Simulation summary

| Crystal | Space group | System | Theory | Calculated band-gap energy [eV] | experimental value |
|---|---|---|---|---|---|
| YIrSi | Pnma | - | r2SCAN+SOC | 0.00 | band gap = 0 eV (a metal, no gap) |
| (11-20)-oriented InB3N4 surface | #156 | 6.9 Å thick | WC | 0.43 | - |
| Ca2ZrSnP2N2 | P2/m | - | GAM | 0.00 | - |
| (11-20)-oriented RuCuZn2 surface | #166 | 13.4 Å thick | HSEsol | 0.00 | - |
| (110)-oriented TiAuZn2 surface | #216 | 11.0 Å thick | DFT (r2SCAN) | 0.00 | - |
| LiCrGe2O6 | #15 | - | hybrid DFT (HSE06) | 4.58 | - |
| CuAsSe2 | Pna21 | (100) surface, 7.6 Å film | hybrid DFT (HSE06) | 1.08 | - |
| Lu5SbTeO12 | #1 | - | HSE06+D3 | 3.36 | - |